Computed values

| formula | functional | remark | result |
|---|---|---|---|
| *WOF4 + *SiCl3 → *WOF3 + *SiCl3F on Si-terminated tetragonal-phase WSi2(112) | rev-vdW-DF2 | further bonds break past the saddle | W-F distance in the transition state (breaking bond) 2.22 Å; F-Si distance in the transition state (forming bond) 1.93 Å; magnitude of the transition state's imaginary frequency (rigid slab) 85 cm-1; net Bader charge on the adsorbate in the transition state -0.79 e; zero-point correction to the forward barrier -0.03 eV |
| the reaction W(C2H5)F* → W(C2H5)* + F* on W(110) | rev-vdW-DF2 | - | W-F distance in the transition state (breaking bond) 3.07 Å; magnitude of the transition state's imaginary frequency (rigid slab) 169 cm-1; net Bader charge on the adsorbate in the transition state -0.86 e; zero-point correction to the forward barrier -0.02 eV |